Simulation summary

[HSE06 with spin–orbit coupling] Ge2AsS2 (space group C2/m), conduction-band electrons: Seebeck coefficient α for a doping density of 1e+18/cm³ at 900 K = 14 μV K⁻¹, Seebeck coefficient α for a doping density of 1e+19/cm³ at 900 K = 14 μV K⁻¹, Seebeck coefficient α for a doping density of 1e+20/cm³ at 900 K = 15 μV K⁻¹, Seebeck coefficient α for a doping density of 1e+21/cm³ at 900 K = 22 μV K⁻¹
[HSE06 with spin–orbit coupling] Mg4Se3S (space group R3m), mobile holes (h⁺): Seebeck coefficient α for a doping density of 1e+18/cm³ at 900 K = 722 μV K⁻¹, Seebeck coefficient α for a doping density of 1e+19/cm³ at 900 K = 524 μV K⁻¹, Seebeck coefficient α for a doping density of 1e+20/cm³ at 900 K = 333 μV K⁻¹, Seebeck coefficient α for a doping density of 1e+21/cm³ at 900 K = 175 μV K⁻¹